First-principles data

Formula  Symmetry  System  Theory  Remark  Result
gas-phase dissociative ionization e⁻ + InEt(hmds) → InEt⁺ + hmds + 2 e⁻  -  hmds: bis(trimethylsilyl)amido  PBE0-D3(BJ)//ωB97X-D3(BJ)  not checked against measurements  thermochemical onset at 0 K 8.90 eV
P-doped SiGe (F-43m, 6.25% of Ge sites substituted, 1.5×10²¹ cm⁻³)  -  long-range-ordered alloy, regularly spaced neutral dopants, constrained to the pristine r2SCAN cell, no SO coupling  LAK on r²SCAN geometries  the same calculation in HSE06 missed its lab check  optical effective mass of the undoped host in the rigid-band approximation at the same electron concentration 0.406 m₀; unscreened plasma energy Ep for an equal density of conduction electrons in the frozen band structure of the undoped crystal 2.23 eV
Aurivillius-phase strontium bismuth tantalate  Cmc21  Hf dopant on a Bi site  r²SCAN with HSE06 band edges + a hydrogenic model with r²SCAN's band mass  spin-orbit coupling matters here, and is left out; less sure for a partly filled d or f shell; the host's gap is unsure; this method missed its lab check  trap level Et − Ev (+1/0) 3.77 eV; trap depth Ec − Et (+1/0) 0.00 eV
cobalt disilicide (CoSi2)  Fm-3m  vacancy-mediated migration of Ag, replacing cobalt, with a cobalt-site vacancy as its partner  PBEsol on r²SCAN geometries  not checked against measurements; an upper bound; activation energies built on it missed their lab check  Em (3D) 2.23 eV; highest saddle-point energy for solute jumps, relative to the most stable solute–vacancy pair 1.65 eV
single gas-phase pair of neutral Rb and W atoms  -  lowest state found, E(AB) − E(A) − E(B)  scalar-relativistic r²SCAN  not checked against measurements  interatomic potential energy U(r) at r = 0.8 Å 573.7 eV; interatomic potential energy U(r) at r = 0.9 Å 357.4 eV; interatomic potential energy U(r) at r = 1 Å 226.8 eV
gaseous TiCp(NMe2)3⁻  -  doublet, anion of: (cyclopentadienyl)tris(dimethylamido)titanium  ωB97X-D3(BJ)  -  shortest center-to-ligand Ti-C distance 2.438 Å; longest centre–ligand distance r_max(Ti–C) 2.509 Å; shortest center-to-ligand Ti-N distance 1.990 Å; longest centre–ligand distance r_max(Ti–N) 2.008 Å; smallest Cp(centroid)–Ti–N angle 112 degrees; largest Cp(centroid)–Ti–N angle 125 degrees
amorphous phase of In-Ga-Zn-O with 3:1:1 cation stoichiometry  -  12 O atoms (those within 4 Å of the defect) at an O vacancy (charge +2; the missing O was bonded to 2 In and 1 Zn; nearest metals In at 2.6 Å, In at 2.6 Å, Zn at 2.9 Å, Ga at 3.1 Å and In at 3.5 Å)  DFT (r2SCAN)  not checked against measurements; a learned potential made the glass; includes a lasting rearrangement of the glass; without the cell's charged background, about 0.2 eV higher per unit of positive charge  average initial-state O 1s core-level binding energy shift relative to the same atoms in the defect-free structure -0.02 eV
one He atom on free-standing monolayer 1H-WS2 with two S vacancies, one in each face and as close as they can be  -  -  transition-state theory on r²SCAN+rVV10  not checked against measurements; bonds of the sheet break open; rough, by a factor of ten or more; no tunnelling  log10 of the number of permeation-barrier crossings per pore per second from feed gas at 1 bar and 25 °C -74.2; log10 of the frequency factor in s⁻¹ for passage through a single pore from the gas at 1 bar, 25 °C 5.6; log10 of the number of permeation-barrier crossings per pore per second from feed gas at 1 bar and 400 °C -29.2; log10 of the frequency factor in s⁻¹ for passage through a single pore from the gas at 1 bar, 400 °C 6.2
hydrogenated amorphous SiCN with 21 atomic percent hydrogen (simulated as Si46N32C26H28)  -  one triplet O2 molecule, in the ring of 8 Si, 4 C and 4 N atoms forming one cell's bottleneck, centered 1.68 Å from the closest atom of the undeformed glass, with a closest contact of 1.87 Å between O and H  transition-state theory on r²SCAN+rVV10  not checked against measurements; the glass is a bond-switching model; the search can miss sites where the gas takes an electron or reacts; for the intact gas, which may also react with the glass; uncertain by an order of magnitude or more; a real film may be far more permeable  common logarithm of that cell's permeation coefficient in mol/(m s Pa) for a dilute gas at 25 °C -35.4; common logarithm of that cell's permeation coefficient in mol/(m s Pa) for a dilute gas at 200 °C -28.0; common logarithm of that cell's permeation coefficient in mol/(m s Pa) for a dilute gas at 400 °C -24.2
TiAl3  I4/mmm  F migration by the interstitial mechanism, in the fastest direction, within the (001) plane  RPBE + harmonic transition-state theory on rescaled r²SCAN geometries and vibrations  not checked against measurements  log₁₀[D(100 °C)/(m² s⁻¹)] -9.1; log₁₀[D(400 °C)/(m² s⁻¹)] -8.2; log₁₀[D(800 °C)/(m² s⁻¹)] -7.7; effective activation energy of diffusivity, −kB d(ln D)/d(1/T), at 400 °C 0.15 eV; base-10 logarithm of the Arrhenius prefactor for diffusion in m²/s at 400 °C -7.0
hydroxylated monoclinic ZrO2(001) surface with a bridging OH density of 7.5 nm⁻²  -  reaction O-HfCl3* + H2O → O-HfCl2(OH)* + HCl (co-reactant's ligand exchange; following O-H* + HfCl4 → O-HfCl3* + HCl; the grafted Hf is bonded to two O and one OH of the surface), cell cross-section 1.07 nm² parallel to the surface  HSE06-D3(BJ)//r²SCAN+rVV10  r2SCAN+rVV10 missed its lab check on barriers; a higher saddle may lie on the way; a lower path may exist; other bonds change too; the barrier may be largely the molecule's release from another site  activation barrier relative to the adsorbed state 1.04 eV; ΔETS with reactants at infinite separation as reference -0.13 eV; Eb,rev from an intermediate state 0.89 eV; overall reaction barrier, maximum energy rise from any state to a subsequent state, including product desorption 1.24 eV
(2×1)-reconstructed Si(100) surface with each dimer capped by one NH2 and one H and all NH2 on the same side of the row  -  band of the antisymmetric N-H stretch of NH2 bonded to Si (one mode per cell) at the reacting site after the step N-H* + SiMe3(NMe2) → N-SiMe3* + HNMe2, cell covering 1.2 square nanometres  DFT-PBEsol  not checked against measurements; the product may have lower forms; rough, from few k-points  in-plane infrared intensity Ix + Iy per cell 54 km/mol
OH-terminated amorphous HfO2 (6.7 OH nm⁻²)  -  tetrakis(tert-butoxo)hafnium adsorbed on a full inhibitor layer of trimethoxy(propyl)silane (bound by Si(nPr)(OMe)3 + H* → SiC5H13O2* + CH4O; 2.5 per nm²), A = 1.19 nm², P = 10 Pa  transition-state theory on r²SCAN+rVV10  not checked against measurements; crowded by its periodic images; one patch of a glass that a learned potential made; with estimated vibrations  log₁₀ of the equilibrium fractional surface coverage of the undissociated molecule at 250 °C, reactions excluded -9.0
lone platinum (Pt) atom on free-standing pristine monolayer h-BN, lattice stretched 6% in both in-plane directions  -  -  RPBE on r²SCAN+rVV10 geometries  not checked against measurements  Eb for penetration through the sheet, from the landing site 3.96 eV
B-doped Σ7 (321)[-111] symmetric tilt grain boundary in fcc Rh  -  one segregated atom for every 0.81 nm² of boundary  RPBE  only its sign in r2SCAN was checked against measurements  change in ideal work of separation per segregant atom, Rice-Wang thermodynamic model, segregant at its most favourable site on either fracture surface (negative if embrittling) 0.17 eV
originally unterminated anatase TiO2(101) in which 7.8 oxygen atoms per nm² have each been exchanged for 2 chlorine  -  simulation cell with a 1.16 nm² cross-section parallel to the surface  r²SCAN+rVV10  a rebuilt layer, which a real surface needn't reach  valence band maximum of the slab relative to vacuum -8.28 eV; conduction band minimum of the slab relative to vacuum -6.27 eV